Computed values

| formula | functional | remark | thermodynamic threshold energy at 0 K [eV] |
|---|---|---|---|
| fragmentation of an isolated HfCl$_4$(C$_2$H$_4$) molecule into HfCl$_4$⁻ and C$_2$H$_4$ upon electron attachment | PBE0-D3(BJ)//ωB97X-D3(BJ) | not checked against measurements | -0.92 |